PET-OMat-S (machine-learned potential) gives orthorhombic WMoIrAg (space group No. 25) (-1.6% strain applied along the [100] axis) an E(ε) − E(0) of 4.266 meV atom⁻¹ and a uniaxial stress σ (positive in tension) of -5.621 GPa.
DFT-PBE gives Sc6InN7 (space group C2/m) (+2.25% shear strain between [010] and [100]) an E(ε) − E(0) of 2.880 meV atom⁻¹ and a shearing stress (τ) of 3.504 GPa.
GFN1-xTB (tight binding) gives Ge7Si5 (space group P3m1) (-1.5% biaxial strain in the (10-10) plane) an E(ε) − E(0) of 4.753 meV atom⁻¹ and an average in-plane normal stress (+ tensile, − compressive) of -2.176 GPa.
PET-OMat-S (machine-learned potential) predicts that tetragonal Ca3Cu2FeO6 (space group No. 123) (biaxial ε∥ = +1%, (001) plane) has an E(ε) − E(0) of 2.542 meV atom⁻¹ and an average in-plane normal stress (+ tensile, − compressive) of 3.340 GPa.
PET-OMAD-S (machine-learned potential) gives alpha-CsSnI3 (space group Pm-3m) (-1.6% uniaxial strain along [001]) an E(ε) − E(0) of 1.600 meV atom⁻¹ and a uniaxial stress σ (positive in tension) of -0.734 GPa.
GFN1-xTB (tight binding) predicts that fluorite-type CoSi2 (space group Fm-3m) (-2% biaxial strain in the (001) plane) has an E(ε) − E(0) of 4.340 meV atom⁻¹ and an average in-plane normal stress (+ tensile, − compressive) of -2.722 GPa.
CHGNet 0.3.0 (machine-learned potential) predicts that a sheet of NbSn3S8 (isotropic in-plane strain of -0.5%) has an E(ε) − E(0) of 0.273 meV atom⁻¹ and a mean in-plane stress (σxx + σyy)/2 (negative in compression) of -0.251 N/m.
DFT (r2SCAN) predicts that tetragonal Si2CGe (space group No. 115) (-1% strain applied along the [110] axis) has an E(ε) − E(0) of 0.944 meV atom⁻¹ and a uniaxial stress σ (positive in tension) of -1.877 GPa.
rev-vdW-DF2 gives hexagonal BAs (space group No. 194) (+1% biaxial strain in (0001), no Poisson relaxation) an E(ε) − E(0) of 4.767 meV atom⁻¹ and an average in-plane normal stress (+ tensile, − compressive) of 4.131 GPa.
rev-vdW-DF2 gives TiSn2S4Se2 (space group P3m1) (+2.25% shear strain between [1-100] and [0001]) an E(ε) − E(0) of 0.333 meV atom⁻¹ and a shearing stress (τ) of 0.230 GPa.
GFN1-xTB (tight binding) predicts that rhombohedral ordered Sn0.375Si0.625 (space group No. 160) (biaxial ε∥ = +2%, (0001) plane) has an E(ε) − E(0) of 7.037 meV atom⁻¹ and an average in-plane normal stress (+ tensile, − compressive) of 2.122 GPa.
GFN1-xTB (tight binding) gives orthorhombic ordered Si0.5Ge0.5 (space group No. 38) (biaxial ε∥ = +1.2%, (100) plane) an E(ε) − E(0) of 3.001 meV atom⁻¹ and an average in-plane normal stress (+ tensile, − compressive) of 1.705 GPa.